Simulation summary

| crystal | symmetry | case | method | remark | result |
|---|---|---|---|---|---|
| IrO2 | P42/mnm | Fe migration by the vacancy mechanism, on Ir's site, paired with a vacancy of Ir | optB86b-vdW on r2SCAN geometries | not checked against measurements; a saddle isn't fully relaxed; a lower path may be missing; activation energies built on it missed their lab check | Em (3D) 3.86 eV; peak energy of the highest impurity–vacancy exchange step, measured from the most strongly bound impurity–vacancy pair 2.15 eV |
| diffusion of the pair of substitutional B and a vacancy on Si sites along the (103)[010] symmetric tilt grain boundary in C11b MoSi2 | - | - | PBEsol | not checked against measurements | energy barrier to migration along [010] 1.21 eV; energy barrier to migration along [-301] 2.16 eV; minimum migration barrier over directions, relative to the bulk value 0.60 eV; migration barrier in the easiest direction minus the bulk's, plus the segregation energy -1.43 eV |
| diffusion of the pair of substitutional Cu and a vacancy on Si sites along the (103)[010] symmetric tilt grain boundary in C11b WSi2 | - | - | PBEsol | not checked against measurements | energy barrier to migration along [010] 1.78 eV; energy barrier to migration along [-301] 2.95 eV; minimum migration barrier over directions, relative to the bulk value 1.14 eV; migration barrier in the easiest direction minus the bulk's, plus the segregation energy -1.11 eV |
| IrSi | Pnma | Ni migration by the vacancy mechanism, on Si's site, paired with a vacancy of Si, axes b < a < c | r²SCAN | not checked against measurements; an upper bound; activation energies built on it missed their lab check | activation energy for migration in the [010] direction 0.61 eV; upper bound on the migration barrier for three-dimensional diffusion 1.54 eV; peak energy of the highest impurity–vacancy exchange step, measured from the most strongly bound impurity–vacancy pair 0.35 eV |
| ScAl | Pm-3m | Ru migration by the vacancy mechanism, starting from Ru on Sc's site and a vacancy of Sc, whose lowest pair has Ru moved to Al's site | PBEsol on r2SCAN geometries | not checked against measurements; the whole cell distorts, so it may depend on the cell's size; an upper bound; activation energies built on it missed their lab check | Em (3D) 1.57 eV; peak energy of the highest impurity–vacancy exchange step, measured from the most strongly bound impurity–vacancy pair 1.41 eV |
| Ta2C | P-3m1, no. 164 | Cd diffusing by the vacancy mechanism, substituting for Ta, as a complex with a vacant Ta site | r²SCAN | not checked against measurements; activation energies built on it missed their lab check | in-plane migration barrier, (001) plane 4.02 eV; upper bound on the migration barrier for three-dimensional diffusion 6.43 eV; peak energy of the highest impurity–vacancy exchange step, measured from the most strongly bound impurity–vacancy pair 2.26 eV |
| sinoite (Si2N2O) | - | Mo_i migration, path: the lowest for long-range travel along one line, charge +2 | HSE06 | not checked against measurements | migration energy barrier 0.47 eV |
| wurtzite BeO | P63mc | K migration by the interstitial mechanism, path: the lowest for long-range travel within one plane, charge +1 | PBEsol | not checked against measurements | migration energy barrier 1.02 eV; activation volume for migration (positive when the barrier increases with pressure) 0.3 Å^3; biaxial strain sensitivity of the activation energy for migration, (001) plane, tension positive 226 meV/%; smallest signed change in migration barrier per unit tensile strain over all orientations, uniaxial stress along [100] 75 meV/%; largest (most positive) strain coefficient of the migration energy among orientations, under uniaxial tension along [100] 101 meV/% |
| MoP | P-6m2, no. 187 | Cr_i migration | PBEsol on r2SCAN geometries | not checked against measurements | activation energy for migration in the [001] direction 1.09 eV; Em (3D) 1.79 eV; solution energy at the highest saddle point, relative to bulk Cr 5.88 eV |
| Ti2CN | I41/amd, no. 141 | Pt_i migration, ordered alloy | r²SCAN | not checked against measurements | activation energy for migration in the [100] direction 1.38 eV; Em (3D) 1.75 eV; solution energy at the highest saddle point, relative to bulk Pt 10.58 eV; true interstitial energy above the ground-state configuration on a host lattice site 0.92 eV; diffusion barrier between interstitial sites, excluding paths that rest on a host atom's site 0.46 eV |
| WC | P-6m2, no. 187 | Re diffusing by the vacancy mechanism, substituting for W, as a complex with a vacant W site | optB86b-vdW on r2SCAN geometries | not checked against measurements; activation energies built on it missed their lab check | activation energy for migration in the [001] direction 4.11 eV; upper bound on the migration barrier for three-dimensional diffusion 4.59 eV; peak energy of the highest impurity–vacancy exchange step, measured from the most strongly bound impurity–vacancy pair 3.55 eV |
| Ni2Al3 | P-3m1, no. 164 | Au diffusing by the vacancy mechanism, substituting for Ni, as a complex with a vacant Ni site | RPBE on r2SCAN geometries | not checked against measurements; the whole cell distorts, so it may depend on the cell's size; an upper bound; activation energies built on it missed their lab check | activation energy for migration in the [001] direction 2.54 eV; upper bound on the migration barrier for three-dimensional diffusion 2.66 eV; peak energy of the highest impurity–vacancy exchange step, measured from the most strongly bound impurity–vacancy pair 2.20 eV |
| V2N | P-31m, no. 162 | Y diffusing by the vacancy mechanism, V-site substitutional–vacancy pair, vacancy also on the V site | PBEsol on r2SCAN geometries | not checked against measurements; activation energies built on it missed their lab check | activation energy for migration in the [001] direction 3.46 eV; upper bound on the migration barrier for three-dimensional diffusion 3.51 eV; peak energy of the highest impurity–vacancy exchange step, measured from the most strongly bound impurity–vacancy pair 1.71 eV |
| Ti2AlN | P63/mmc, no. 194 | Pd_i migration | r²SCAN | not checked against measurements | in-plane migration barrier, (001) plane 0.37 eV; upper bound on the migration barrier for three-dimensional diffusion 9.35 eV; solution energy at the highest saddle point, relative to bulk Pd 1.10 eV |
| Ta5N6 | P63/mcm, no. 193 | Cd_i migration | optB86b-vdW on r2SCAN geometries | not checked against measurements; may be a little too low, as the path may rely on the cell's periodic images | in-plane migration barrier, (001) plane 4.40 eV; upper bound on the migration barrier for three-dimensional diffusion 8.52 eV; solution energy at the highest saddle point, relative to bulk Cd 8.68 eV |
| TiSi | Pnma, no. 62 | Ir diffusing by the vacancy mechanism, substituting for Ti, with an Ti vacancy partner, cell setting b < c < a | r²SCAN | not checked against measurements; activation energies built on it missed their lab check | activation energy for migration in the [010] direction 3.32 eV; upper bound on the migration barrier for three-dimensional diffusion 3.77 eV |